crystal, case, theory, remark, heat of reaction at 298 K (ΔH) [eV]
reaction Ru(cymene)(chd)(g) + O2(g) → Ru(s) + cyclo[C(C(CH2)(CH3))CHCHC(CH3)CHCH](g) + C6H6(g) + 2 H2O(g), "chd: 1,3-cyclohexadiene, cymene: p-cymene", CCSD(T) with measured sublimation enthalpies, -, -4.47
"deposition of MoSi2(s) from MoF5(g) and 13/4 SiH2I2(g), releasing 5/4 SiF4(g) and 13/2 HI(g)", -, ωB97M(2) with measured sublimation enthalpies and rev-vdW-DF2's formation energy of the solid, the same calculation in ωB97M-V missed its lab check, -4.65
reaction CoCp2(g) + 2 SiH2I2(g) → CoSi2(s) + 2/3 CpH(g) + 10/3 C2H2(g) + 5/3 H2(g) + 2 I2(g), -, ωB97M-V with measured sublimation enthalpies and rev-vdW-DF2's formation energy of the solid, this method missed its lab check, 6.78
reaction 31 Ni(acac)2(g) + 12 SiHCl3(g) + 43 H2(g) → Ni31Si12(s) + 62 CH2CCHCCH(g) + 36 HCl(g) + 124 H2O(g), acac: acetylacetonate, ωB97M(2) with measured sublimation enthalpies and rev-vdW-DF2's formation energy of the solid, the same calculation in ωB97M-V missed its lab check, 236.29
reaction Ir(hfac)(CO)2(g) + 5/4 N2H4(g) → Ir(s) + CF3CHO(g) + 2 HCN(g) + 3 CO(g) + 1/4 N2(g) + 3 HF(g), hfac: hexafluoroacetylacetonate, CCSD(T) with measured sublimation enthalpies, -, 1.09
the reaction 2 Ni(iPr-dad)2(g) + 3/2 SiHCl3(g) → Ni2Si(s) + 2 iPr-dad(g) + 1/2 SiCl4(g) + 2 CH3CHCH2(g) + 2 CH2CCH2(g) + 4 HCN(g) + 7/2 H2(g) + 5/2 HCl(g), "iPr-dad: 1,4-diisopropyl-1,4-diazabutadiene", ωB97M(2) with measured sublimation enthalpies and rev-vdW-DF2's formation energy of the solid, the same calculation in ωB97M-V missed its lab check, 10.91
reaction Ni(iPr-amd)2(g) + Al(C2H5)3(g) → NiAl(s) + HiPr-amd(g) + CH3CHCH2(g) + CH3CCH(g) + CH3CN(g) + 3 C2H4(g) + 3 H2(g) + 1/2 N2(g), "HiPr-amd: N,N'-diisopropylacetamidine, iPr-amd: N,N'-diisopropylacetamidinate", ωB97M(2) with measured sublimation enthalpies and rev-vdW-DF2's formation energy of the solid, the same calculation in ωB97M-V missed its lab check, 4.16
reaction Ni(acac)2(g) + 5 AlH(CH3)2(g) → NiAl3(s) + 2 Al(acac)(CH3)2(g) + 5/2 H2(g) + 6 CH3(g), acac: acetylacetonate, ωB97M(2) with measured sublimation enthalpies and rev-vdW-DF2's formation energy of the solid, the same calculation in ωB97M-V missed its lab check, 2.67